Calculated properties

## PH₃ adsorbed on the α-cristobalite SiO₂ (101) surface with 2.4 OSiMe3 nm⁻² and 2.4 OH nm⁻², adsorbed as the whole molecule, 0.61 per square nanometre
RPBE-D3//r2SCAN+rVV10 results
remark: not checked against measurements; one of several forms of this termination
electronic adsorption energy ΔE_ads, exothermic negative: -0.28 eV

## AlCl₃ on fluorinated α-Al₂O₃(0001) with 5.1 nm⁻² terminal F and 5.1 nm⁻² bridging F, adsorbed as the whole molecule, 0.73 per square nanometre
RPBE-D3//r2SCAN+rVV10 results
remark: not checked against measurements; counts from the monomer, though the vapour can be largely dimers
electronic adsorption energy ΔE_ads, exothermic negative: -1.21 eV